Within r2SCANh, cubic Li6Mg6GaAlP8 [#216] is found to have a theoretical band-gap energy (incl. SOC) of 2.54 eV, a ρ of 2.16 g cm⁻³ and a formation energy ΔEcp relative to the most competing phases of 18 meV atom⁻¹.
trigonal K2NaLiNb4O8 [#164] was studied in DFT-HSE06, where its theoretical band-gap energy (incl. SOC) equals 2.23 eV.
tetragonal Pt8ReO4(PO4)(SO4)6 [#81] was studied in DFT-HSE06, where its theoretical band-gap energy (incl. SOC) equals 1.01 eV.
Within r2SCAN's bands with HSE06's correction to the gap (with spin-orbit coupling), tetragonal Cs4SnTe4 [#121] (temperature: 300, carriers: electrons, doping: 19) is found to have a theoretical band-gap energy (incl. SOC) of 2.27 eV.
Within r2SCAN's bands with HSE06's correction to the gap (with spin-orbit coupling), CuZnGaS3 [C2221] (temperature: 300, carriers: electrons, doping: 19) is found to have a theoretical band-gap energy (incl. SOC) of 2.37 eV.
Within DFT-HSE06, Y11Sb5O28 [Pm] is found to have a theoretical band-gap energy (incl. SOC) of 3.46 eV.
triclinic Sr4Ca4Ti3Ge5O24 [#1] was studied in DFT-HSE06, where its theoretical band-gap energy (incl. SOC) equals 4.38 eV.
Within PBE0, rhombohedral Sr5Ca2Hf7(BO3)14 [#148] is found to have a theoretical band-gap energy (incl. SOC) of 7.82 eV, a ρ of 5.15 g cm⁻³ and a formation energy ΔEcp relative to the most competing phases of 1 meV atom⁻¹.
Within DFT-HSE06, trigonal Hg5W18O54 [#157] is found to have a theoretical band-gap energy (incl. SOC) of 0.81 eV, a ρ of 7.86 g cm⁻³ and a formation energy ΔEcp relative to the most competing phases of 42 meV atom⁻¹.
orthorhombic HgW6O18 [#26] was studied in DFT-HSE06, where its theoretical band-gap energy (incl. SOC) equals 0.72 eV, its ρ equals 7.28 g cm⁻³ and its formation energy ΔEcp relative to the most competing phases equals 29 meV atom⁻¹.
monoclinic Ca3TbAlTi3O12 [#7] was studied in B3LYP (remark: 4f levels left out), where its theoretical band-gap energy (incl. SOC) equals 4.67 eV.
cubic NaLi7I8 [#225] was studied in DFT-HSE06, where its theoretical band-gap energy (incl. SOC) equals 4.77 eV.
monoclinic Li6Ag4Mg5Si5S20 [#7] was studied in r2SCANh, where its theoretical band-gap energy (incl. SOC) equals 4.12 eV, its ρ equals 2.73 g cm⁻³ and its formation energy ΔEcp relative to the most competing phases equals 8 meV atom⁻¹.